inward diffusion of P at the Mo(110) surface, 1.8 P atoms/nm², from its most stable site on the surface to that up to 2.15 Å deep by rev-vdW-DF2 + harmonic transition-state theory (remark: not checked against measurements; the saddle leads to a state with a displaced host atom) → log₁₀(k/s⁻¹) at 200 °C -57.1, log₁₀(k/s⁻¹) at 300 °C -45.0, log₁₀(k/s⁻¹) at 400 °C -36.4
P diffusion toward the bulk at the Si-terminated ZrSi₂(021) surface, c < a < b setting, P at 1.6 nm⁻², most stable surface site → most stable subsurface site ≤ 2.58 Å deep by r2SCAN+rVV10 + harmonic transition-state theory on rescaled rev-vdW-DF2 geometries and vibrations (remark: not checked against measurements; rough, as the saddle is mainly a motion of other atoms; the saddle leads to a state with a displaced host atom) → log₁₀(k/s⁻¹) at 200 °C -33.0, log₁₀(k/s⁻¹) at 300 °C -25.1, log₁₀(k/s⁻¹) at 400 °C -19.5